optB86b-vdW gives the PtSe2 monolayer supported on a polar α-In2Se3-like Ga2Se3 monolayer (cells: 1×1 on 1×1, strained to fit: polar layer, polar-layer dipole: from away (initial) to toward PtSe2 (final)) (remark: not checked against measurements; sensitive to the choice of valence shells) a change in energy of 1.82 meV/Å².
optB86b-vdW gives the SnS2 monolayer supported on a polar α-In2Se3-like In2Te3 monolayer ((toward SnS2) minus (away from SnS2) polarization, 2×2 on √3×√3 rotated by 30°, polar layer strained to fit) (remark: not checked against measurements; rough, as the gap is nearly or fully closed; sensitive to the choice of valence shells) a change in energy of -0.92 meV/Å².
rev-vdW-DF2 gives a heterostructure of GaSe-type monolayer GaTe on polar monolayer α-In2Se3 (1×1 on 1×1 cells, the polar layer strained to fit, as the polar layer's dipole switches from away from GaSe-type GaTe to toward it) (remark: not checked against measurements; sensitive to the choice of valence shells) a change in energy of 2.24 meV/Å².